Al on the Si site at the Pnma NiSi(010)/bilayer graphene coincidence interface, solute coverage of one atom per 1.13 nm², surface unit cells matched 4:21, relative rotation 12.6°, 2.4% and 1% strain on graphene
functional: r2SCAN+rVV10
remark: not checked against measurements; an idealized interface, with no sites tried inside the graphene
fracture-surface segregation energy of a substitutional solute relative to bulk NiSi, solute on the NiSi side (negative if bound): -0.39 eV